First-principles data

Task: estimate the HSE06 result for a C vacancy near the interface of SiO2 on 4H-SiC(1-100) (5.6 Å into the 4H-SiC from interface 2, at a site bonded to 4 Si) (remark: one site in one model).
Answer: net spin magnetic moment in charge state -1 1 μB, nearest Si–Si spacing across the vacancy for q = -1 2.51 Å and largest local magnetic moment by Hirshfeld analysis, on Si, charge state -1 0.21 μB